First-principles data

Calculations on interstitial Si in ScAl7N8 (Cm) (an ordered alloy) with r2SCAN (remark: the spin is unsure; a lower state may be missing; the guest may have taken a host atom's site; this charge state isn't settled) yield a local magnetic moment on the Si atom in charge state +3, within its PAW sphere of 0.00 μ_B. Calculations on an O atom (bonded to S, and to Al and Ni of the surface) of intact adsorbed SO2 on clean NiAl(110) slab (adsorbed at an areal density of 1.08/nm²) with PBEsol ΔSCF on r²SCAN+rVV10 geometries (remark: its lab check passed, but had no case like this) yield an O 1s binding energy (referenced to the Fermi level, calibrated to one measured line) of 531.08 eV. Calculations on [NbOF2(OH)2(H2O)]- in aqueous media (distorted octahedral structure, 2S + 1 = 1) with B3LYP-D4/C-PCM with no outer waters yield an O–H bond length of the H with the most positive partial charge of 0.970 Å, a zero-point vibrational energy of 144.6 kJ mol⁻¹ and a CN(Nb) of 6. Calculations on O-vacancy defect in a-In-Ga-Zn-O of metal composition In:Ga:Zn = 2:3:1 (atomic) (174-atom model no. 1, E_F = E_CBM, chemical potential from ½O2) with r2SCAN (remark: a learned potential made the glass; not checked against measurements) yield an E_f + E_m (lowest formation energy, long-range migration barrier), q = +2 of 3.58 eV. Calculations on the O_i defect in wurtzite aluminum nitride (uncharged defects, mean over crystal directions) with r²SCAN + T-matrix and Boltzmann transport (remark: this method missed its lab check) yield a defect density required to reduce the lattice thermal conductivity by 10% at 300 K of 8.7e+18 cm^-3 and a defect density required to reduce the lattice thermal conductivity by 50% at 300 K of 1.4e+20 cm^-3. Calculations on the gas-phase reaction [ZnCl(OAc)]2 → 2 ZnCl(OAc) with a collision-limit estimate on PBE0-D3(BJ) (remark: not checked against measurements) yield an upper bound on log10(k∞/s⁻¹) at 200 °C of 6.7, an upper bound on log10(k∞/s⁻¹) at 300 °C of 8.9 and an upper bound on log10(k∞/s⁻¹) at 400 °C of 10.4. With r²SCAN+rVV10 + transition-state theory with a kT/h prefactor, we obtain for a regular Si-N bond near the interface of Si3N4 on the polar faces of GaN (1.1 Å into the amorphous Si3N4 from interface 2, the N face, (000-1), of GaN against Si3N4, total charge 0, reaction: Si-N + H2O → Si-OH + H-N) (remark: one path at one site in one model; the bonds that change differ from those named; an end point may not be fully relaxed; may include a change elsewhere in the stack; more than one step, with one saddle converged; not checked against measurements) an order of magnitude, log10(k/s⁻¹), of the forward rate with zero-point vibrational energy correction at 125 °C of -8.0 and an order of magnitude, log10(k/s⁻¹), of the forward rate with zero-point vibrational energy correction at 400 °C of 0.7. Calculations on a surface Ru atom (bonded to 9 Ru, and to I and Hf of the adsorbate; 1.1 Å below the adsorbate-free surface's top heavy atom; one of 2 alike) beside intact adsorbed HfI4 on (2×2)-O/Ru(0001) (0.25 ML, hcp hollow) (adsorbed at an areal density of 0.99/nm²) with r²SCAN+rVV10 (remark: partly dissociated, with a bond stretched by over 18%; a bond of the surface opens) yield a d_min(Ru–Ru) of 2.60 Å, a longest Ru–Ru bond of 2.82 Å, an interatomic distance of the Ru-I bond (substrate to adsorbate) of 2.81 Å and an interatomic distance of the Ru-Hf bond (substrate to adsorbate) of 3.08 Å.